{"formula": "Cu2S", "sg": "P4_32_12", "case": "(001) slab, thickness t = 13.0 Å", "xc": "DFT-PBEsol", "EA [eV]": 3.65, "experiment": "Cu2S (P21/c): electron affinity = 4.25 eV (p-type)"}
{"formula": "NaSi2", "sg": "P4_132", "case": "(001) slab, thickness t = 8.0 Å", "xc": "DFT-PBEsol", "work function φ [eV]": 2.97}
{"formula": "SrCl2", "sg": "Pnnm", "case": "(010) surface, 10.0 Å film", "xc": "DFT-PBEsol", "EA [eV]": 2.46}
{"formula": "ordered Mg0.75Cd0.25O", "sg": "Pm-3m", "xc": "PBE+D3", "bulk modulus B [GPa]": 137}
{"formula": "Al3Ga3As4Sb2", "sg": "Cm", "xc": "DFT-r2SCAN", "mean atomic volume [Å³/atom]": 24.8}
{"formula": "Fe", "sg": "Fm-3m", "case": "(110) surface, 7.2 Å film", "xc": "WC", "remark": "doubtful", "electronic DOS in a window of about ±0.2 eV centered on the Fermi energy [states/eV per atom]": 1.916}
{"formula": "Y2GeSiO7", "sg": "Cm", "case": "Cl_O defect (site 5 of 5), substituted fraction x = 1/21", "xc": "HSE06@PBE", "theoretical max. energy gap near EF [eV]": 3.429, "theoretical energy of the lowest unoccupied state relative to the highest occupied state [eV]": 1.400, "total spin moment per cell [μ_B]": 1, "maximum spin magnetic moment on a single atom [μ_B]": 0.174}
{"formula": "Sc2O3", "sg": "R-3c", "case": "(0001) slab, thickness t = 9.6 Å", "xc": "DFT-PBE", "theoretical band gap [eV]": 4.20, "experiment": "bulk Sc2O3 (cubic, Ia-3): band gap = 6.0 eV"}